Simulation summary

formula	space group	system	method	remark	maximum atomic displacement in the host lattice [Å]
BiSF	P63mc	point defect S(i)×, 24 atoms per supercell	r2SCAN	doubtful: the cells may differ in a second way, such as a distortion that only some of them made, so their differences needn't come from the stated change	2.132
Sr3SeTe2	P-3m1	point defect Se(i)×, 24 atoms per supercell	r2SCAN	-	1.140
Ca3Sn	P63/mmc	point defect Sn(i)×, 24 atoms per supercell	r2SCAN	-	1.058
Nb5Pd2	I4/mmm	neutral C interstitial, 35-atom cell	r2SCAN	-	0.364
Pb4SnSe4Te	Cm	point defect Sn(i)×, 30 atoms per supercell	r2SCAN	-	1.060
BeCu2GeTe4	I-4	point defect Ge(i)×, 40 atoms per supercell	r2SCAN	-	1.928
CoCu2Al3	P3m1	point defect C(i)×, 54 atoms per supercell	r2SCAN	-	0.159
HfZr3	Pmm2	point defect C(i)×, 32 atoms per supercell	r2SCAN	-	0.047
Hf2Ti2Al3	Cmmm	point defect Al(Ti)×, 28 atoms per supercell	r2SCAN	-	0.168
Ba3In2O5Se	P4/mmm	point defect Ba(i)×, 33 atoms per supercell	PBEsol	-	1.174
Zr4BN2	P21/m	point defect N(i)×, 28 atoms per supercell	r2SCAN	-	0.378
MgMnSn4	Fmmm	neutral Mn interstitial, 24-atom cell	r2SCAN	-	0.156
Be2Zn5S4Se3	R3m	point defect Zn(i)×, 56 atoms per supercell	r2SCAN	-	0.213
Cd3Hg2ZnTe6	Pm	point defect Te(i)×, 24 atoms per supercell	r2SCAN	doubtful: the cell, or its vacuum, may be too small for this result	1.527
MnIr3	I4/mmm	point defect B(i)×, 32 atoms per supercell	r2SCAN	-	0.162
Sr2MgPoO6	C2/m	point defect V(O)× (3-fold site), 30 atoms per supercell	r2SCAN	-	0.260
Ge5S2SeTe2	P1	neutral Ge vacancy (site 4 of 5), 50-atom cell	PBEsol	-	0.538
InGa3As3Sb	Amm2	neutral Cu interstitial, 32-atom cell	r2SCAN	-	0.088
MgRuAs	Pnma	point defect N(i)×, 24 atoms per supercell	r2SCAN	-	0.323
V16SiC4	C2/m	point defect Vac(V)× (site 2 of 6), 42 atoms per supercell	r2SCAN	-	0.172
Ra2MgSb2	Ibam	neutral Sb interstitial, 30-atom cell	r2SCAN	-	0.447
MgZn6Ga2	Immm	point defect Mg(i)×, 27 atoms per supercell	r2SCAN	-	2.515
Zr2Ta3Ir	P63/mmc	point defect Ta(Ir)×, 36 atoms per supercell	r2SCAN	-	0.047
CdHg4ZnS6	Cm	point defect Cu(i)×, 36 atoms per supercell	PBEsol	-	0.381